Simulation summary

Q: What does PBEsol give for wolframite-type nickel molybdate (No. 13) (-1% biaxial strain in the (001) plane)?
A: The volume is 10.1 Å³ per atom.

Task: estimate the r2SCAN result for Cu2 K1 Rb3 Sb2 (No. 6) (-1.2% uniaxial strain along [100]) (remark: doubtful).
Answer: hole mass (harmonic mean over directions) 1.999 m_e